{"compound": "Nb₁₁Mo", "space_group": "No. 65", "method": "DFT-PBEsol", "electronic density of states near the Fermi level (within about 0.4 eV) [states/eV per atom]": 1.313}
{"compound": "ZrNbFe₃Co", "space_group": "No. 160", "method": "mBEEF", "remark": "not the ground state", "electronic density of states near the Fermi level (within about 0.4 eV) [states/eV per atom]": 0.857, "spin polarization near the Fermi level [%]": -22.58}
{"compound": "Ni₆HfGe₄", "space_group": "No. 187", "method": "SCAN+rVV10", "electronic density of states near the Fermi level (within about 0.4 eV) [states/eV per atom]": 0.486}
{"compound": "ordered Ga₀.₅Al₀.₅As₀.₅Sb₀.₅(110) surface", "space_group": "No. 26", "system": "14.4 Å thin film", "method": "DFT (r2SCAN)", "γ_surf [J/m²]": 0.5}
{"compound": "ordered W₀.₂₅Mo₀.₇₅S₀.₇₅Se₁.₂₅", "space_group": "No. 6", "system": "P-for-S substitution (site 1 of 3), 1 of 6 replaced", "method": "HSE06+D3(BJ)", "remark": "doubtful: it includes the strain energy of another functional's geometry", "substitution energy E_sub [eV]": 2.0}
{"compound": "CrCoNi₂", "space_group": "No. 123", "method": "DFT-PBEsol", "remark": "doubtful", "elastic modulus C13 [GPa]": 178.7, "elastic modulus C33 [GPa]": 362.5, "elastic modulus C44 [GPa]": 181.6, "maximum local spin moment [μ_B]": 1.754, "Poisson's ratio from the Hill-averaged bulk and shear moduli": 0.259, "longitudinal acoustic velocity (polycrystalline average) [km/s]": 6.705}
{"compound": "Sc₂Hf₂N₃(001) surface", "space_group": "No. 12", "system": "10.8 Å thin film", "method": "HISS", "remark": "doubtful: it includes the strain energy of another functional's geometry", "γ_surf [J/m²]": 1.8}
{"compound": "Ag₃Au₅Sn₈", "space_group": "No. 12", "method": "SevenNet-l3i5 (machine-learned potential)", "Voigt–Reuss–Hill shear modulus [GPa]": 14.09, "isotropic Young's modulus in the Voigt–Reuss–Hill (VRH) scheme [GPa]": 39.43, "max. Γ phonon freq. (computed cell) [cm-1]": 142.1, "enthalpy of mixing ΔH_mix from the P63/mmc end members AuSn and AgSn [meV atom⁻¹]": -10.07, "Poisson's ratio from the Hill-averaged bulk and shear moduli": 0.400, "longitudinal acoustic velocity (polycrystalline average) [km/s]": 2.925}